Computed values

loss of one H atom from adsorbed CHCHCHCHCHO to the Ru(0001) surface, leaving CHCHCCHCHO* and H* / harmonic transition-state theory on r²SCAN+rVV10//rev-vdW-DF2 (remark: the same calculation in rev-vdW-DF2 missed its lab check on barriers) / log10 of the forward rate constant in s⁻¹ (200 °C): 12.3 / log10 of the forward rate constant in s⁻¹ (300 °C): 12.5 / log10 of the forward rate constant in s⁻¹ (400 °C): 12.6 / log10 of the backward rate constant in s⁻¹ (300 °C, per site at unit coverages): 8.2
loss of one H atom from adsorbed CH₃C(CH)CH₂ to the Mo(321) surface, leaving CH₃C(CH)CH* and H* / harmonic transition-state theory on optB88-vdW//rev-vdW-DF2 (remark: the same calculation in rev-vdW-DF2 missed its lab check on barriers) / log10 of the forward rate constant in s⁻¹ (200 °C): 8.4 / log10 of the forward rate constant in s⁻¹ (300 °C): 9.2 / log10 of the forward rate constant in s⁻¹ (400 °C): 9.8 / log10 of the backward rate constant in s⁻¹ (300 °C, per site at unit coverages): 2.5